Simulation summary

| Formula | Space group | System | experiment | Method | Remark | Result |
|---|---|---|---|---|---|---|
| ScSbSe<sub>2</sub>Te | R3m | atomically thin sheet, 2 layers | - | LDA | doubtful | workfunction 3.96 eV |
| beta-cesium chloride (110) | - | 12.2 Å film | bulk CsCl (CsCl type, Pm-3m): band gap = 8.3 eV (mostly low-temperature values) | HSE06 | - | calculated smallest direct gap 5.376 eV |